DFT results

ZrSe2Br2 [C2/m] was studied in r²SCAN+rVV10, where its in-plane electron effective mass equals 0.78 m₀, its electron DOS effective mass equals 1.5 m₀, its effective density of states in the conduction band at 300 K equals 4.4e+19 per cm³, its energy difference between the first and second conduction bands equals 0.22 eV, its effective mass of holes equals 2.1 m₀ and its in-plane hole effective mass m*_h,∥ equals 3.2 m₀.